With r²SCAN+rVV10, we obtain for Ba₂SiS (Cmcm) an electron occupation of the 5p subshell per barium atom of 6.0, a Ba 5p-band center vs. E_F (occupied states) of -14.17 eV, an electron occupation of the 3p subshell per silicon atom of 3.6, a Si 3p-band center vs. E_F (occupied states) of -2.17 eV, an electron occupation of the 3p subshell per sulfur atom of 5.5 and a S 3p-band center vs. E_F (occupied states) of -3.71 eV.

With r2SCAN, we obtain for VNi5Rh6 (Immm) a free-carrier plasma frequency of 4.33 eV, a root mean square (RMS) electron velocity on the Fermi surface of 3.05 ×10⁵ m/s, an interconnect figure of merit ρλ of 9.09 ×10⁻¹⁶ Ω m², an ω_p,min of 4.30 eV, a maximum plasma frequency of 4.36 eV and a ρ_0λ along the best axis of 8.63 ×10⁻¹⁶ Ω m².